Calculated properties

- GaAl4P5 in Imm2: PET-MAD-S 1.6 (machine-learned potential) (remark: without LO-TO splitting) highest zone-center phonon frequency 451 cm-1
- Al2AsSb in R3m: r2SCAN transverse speed of sound in a polycrystal 3.066 km/s, elastic Debye temperature 341.7 K
- HfMo2TiN2 in Pm: PBEsol volume 12.5 Å³/atom
- Ti4GaGe in P-6m2: r2SCAN formation energy -0.55 eV/atom
- RbCoF6 in R-3m, on the lattice of RbIrF6: r²SCAN+rVV10 net magnetic moment 0.25 μB/atom
- Cd6Te5Se in P31m: PBEsol formation energy -0.41 eV/atom
- Li2InAlSeS3 in P1, -1.6% biaxial strain in the (001) plane: PBEsol lowest optical phonon at the zone centre (negative if imaginary) 80.78 cm⁻¹
- Mg2CdZnSe2S2 in Cm: r²SCAN+D3(BJ)-ATM (remark: doubtful: it includes the strain energy of another functional's geometry) formation energy -1.21 eV/atom
- VPd2Zn in Fmmm: PBEsol volume 13.9 Å³/atom
- RuSi in Pnma: OFR2 density of states within about 0.2 eV of the Fermi level 0.682 states/eV per atom
- La4O4TeS in Cmmm, +1.6% biaxial strain in the (100) plane, other dimensions held: r2SCAN lowest optical phonon at the zone centre (negative if imaginary) 26.89 cm⁻¹, mean electronic relative permittivity 5.602, long-wavelength refractive index (mean over directions) 2.367
- Mg2ZnO3 in Immm: PBEsol formation energy -1.91 eV/atom
- Cd4S2SeTe in R3m, +0.75% uniaxial strain along [1-100]: Stillinger-Weber (force field) volume 27.7 Å³/atom
- W3TiN4 in Pm: r²SCAN+SOC formation energy -0.52 eV/atom
- SiGeCl4 in Pmn21: HSE06+D3 longest distance from Ge to its first shell of neighbours 2.407 Å
- CuGeSb in P213: PBEsol+D3(BJ) volume 18.2 Å³/atom